r2SCAN with HSE06 band edges run on SrWO4 [P4/nbm], Nb on W's site finished: emission width at 300 K (electron capture at charge 0) = 0.69 eV